compound & symmetry & system & method & remark & result \\
\hline
ZrCuGa & #62 & (1 0 0) slab, 12.9 Å film & r²SCAN+SOC & - & D(E) averaged from about 0.2 eV below to about 0.2 eV above E$_F$ 0.757 states/eV per atom \\
Hf5MoRu4 & P4/mmm & (110) surface, 6.8 Å film & HSE06 hybrid DFT & doubtful & D(E) averaged from about 0.2 eV below to about 0.2 eV above E$_F$ 0.584 states/eV per atom \\
ScPtAgZn & #216 & (1 1 0) slab, 6.8 Å film & GGA-PBEsol & - & D(E) averaged from about 0.2 eV below to about 0.2 eV above E$_F$ 0.628 states/eV per atom \\
Ti$_2$Pd$_2$Sn & #166 & (0001) slab, 14.2 Å film & r2SCAN meta-GGA & - & D(E) averaged from about 0.2 eV below to about 0.2 eV above E$_F$ 0.549 states/eV per atom; spin polarization around the Fermi energy 47.00 %; maximum site-projected spin moment 0.910 Bohr magnetons \\
BaY$_4$In$_5$ & #123 & (1 1 0) slab, 10.7 Å film & SOGGA & - & D(E) averaged from about 0.2 eV below to about 0.2 eV above E$_F$ 0.763 states/eV per atom \\
TmNiSb & F-43m & - & GGA-PBEsol & - & D(E) averaged from about 0.2 eV below to about 0.2 eV above E$_F$ 3.168 states/eV per atom; ⟨v$_F$⟩ 0.611 10⁵ m/s; spin polarization around the Fermi energy -89.32 %; maximum site-projected spin moment 1.510 Bohr magnetons \\
IrNi2Sb6 & P-31m & (11-20) surface, 13.3 Å film & HSE06 hybrid DFT & - & D(E) averaged from about 0.2 eV below to about 0.2 eV above E$_F$ 0.320 states/eV per atom \\
WPt2 & Cmcm & (001) surface, 6.8 Å film & HSE03 & - & D(E) averaged from about 0.2 eV below to about 0.2 eV above E$_F$ 0.464 states/eV per atom \\